Computed values

compound	symmetry	system	theory	result
monoclinic Hf₂ZrO₆	P2₁/c	-	HSE06 hybrid DFT	cell volume per atom 11.6 Å^3/atom
tetragonal ordered Ba₀.₅Ca₀.₅O₂	P4/mbm	-	r2SCAN meta-GGA	cell volume per atom 15.1 Å^3/atom
hexagonal CdHSF	P6₃mc	-	r²SCAN+rVV10	cell volume per atom 19.3 Å^3/atom
monoclinic TlGd₄Al₃Ta₂O₁₆	P2₁/c	-	r²SCAN+rVV10	cell volume per atom 12.0 Å^3/atom
natroxalate (sodium oxalate)	-	(001) slab	r²SCAN+rVV10	surface energy σ 0.41 J/m^2
cubic La₃GeC	Pm3̄m	(210) slab	r²SCAN+rVV10	surface energy σ 0.95 J/m^2
olivine-type calcium orthogermanate	-	N_O center	the study of a defect (r²SCAN, against HSE06's band edges)	defect formation energy at mid-gap under the most favorable growth conditions 2.83 eV
trigonal magnesium tantalate	P3̄1m	-	HSE06 hybrid DFT	ΔH_f -2.89 eV per atom